DFT results

- tetragonal Ru2NiPdP2 (P-4m2): LAK (remark: doubtful: it includes the strain energy of another functional's geometry) energy of mixing from RuPdP and RuNiP in the F-43m structure 18.92 meV/atom